Calculated properties

Na2SnF6 (P-31m) by r2SCAN+D3(BJ)-ATM → static permittivity 5
NaO (Cmce) by DFT-r2SCAN → static permittivity 5
MgSc2HfO6 (R3) by DFT-PBEsol → static permittivity 18
rocksalt silver monochloride, uniaxial strain ∥ [111]: +1.6% by DFT-r2SCAN → static permittivity 11 [measured: unstrained AgCl (rock salt (B1), Fm-3m): static permittivity = 12.3 (at 1 MHz)]
SiO2 (Pbca) by DFT-r2SCAN → static permittivity 10 [measured: SiO2 (phase not stated): static permittivity = 4 (298 K)]
Ga1 Na1 Se2 (I4̄2d) by DFT-PBEsol → static permittivity 9
K3Ta2PO9 (P-3m1) by r2SCAN+D3(BJ)-ATM → static permittivity 56
magnesium hafnate (R32) by DFT-PBEsol → static permittivity 17
rhombohedral barium metatitanate, -0.8% (112̄0) biaxial strain by DFT-r2SCAN → static permittivity 46 [measured: unstrained BaTiO3 (trigonal perovskite, R3m): static permittivity = 500 (173 to 203 K, approximate, below 100 MHz)]
NaLaS2 (R-3m) by DFT-PBEsol → static permittivity 14
Ga3 Ge2 O14 Sb1 Sr3 (P321), (0001) in-plane biaxial strain of +3%, no out-of-plane cell relaxation by r2SCAN+D3(BJ) → static permittivity 14
CaPtAs2O8 (C2/m) by DFT-r2SCAN → static permittivity 16